First-principles data

When polar orthorhombic (Pca21) HfO2 with Tb on 6.25% of the cation sites and compensating vacancies on 1.56% of the O sites (zero stress, single Hf30Tb2O63 SQS, homogeneous polarization switching via Pbcm, O ions crossing the cation planes) is calculated with HSE06 on r2SCAN+rVV10 geometries (remark: 4f levels left out), the calculated band gap (at the transition state) is 4.83 eV.
When the reaction WF6 → WF5* + F* (dissociative adsorption) on W(110), with half a layer of O in threefold hollows (2×1) (1.13 nm² cell) is calculated with r2SCAN+rVV10 (remark: a structure isn't fully relaxed; the saddle covers only part of the step; the saddle may be that of another motion), the Bader charge of the reacting F atom at the transition state is -0.72 e.